First-principles data

Within r2SCAN+rVV10, the reaction O-[C3H9Si]* + Si(NCO)4 → O-Si(NCO)3* + [C3H9Si]NCO at a full inhibitor layer of (dimethylamino)trimethylsilane (bound by SiMe3(NMe2) + H* → SiC3H9* + C2H7N; 0.7 per nm²) on methyl-terminated amorphous SiO₂ with residual OH (2.8 Si-CH₃ and 1.4 OH per nm²), a model of SiOCH (1.45 nm² cell) (remark: one patch of a glass that a learned potential made; the slab may have a lower form) is found to have a reacting Si-N distance at the transition state (shorter of two) of 1.79 Å, a reacting Si-N distance at the transition state (longer of two) of 2.04 Å, a reacting Si-O distance at the transition state (shorter of two) of 1.90 Å and a reacting Si-O distance at the transition state (longer of two) of 2.13 Å.

Within r2SCAN+rVV10, the reaction [C6H6N]* + Si(OH)(OtBu)3 → OH* + [C6H6N]Si(OtBu)3* (Si(OH)(OtBu)3 = tris(tert-butoxy)(hydroxy)silane) at a full inhibitor layer of aniline (bound by aniline → C6H6N* + ½ H2; 2.6 per nm²), less one molecule per cell, on clean Mo(110) surface (1.54 nm² cell) is found to have a reacting Si-N distance at the transition state of 1.88 Å, a reacting Si-O distance at the transition state of 2.10 Å and a reacting O-Mo distance at the transition state of 2.11 Å.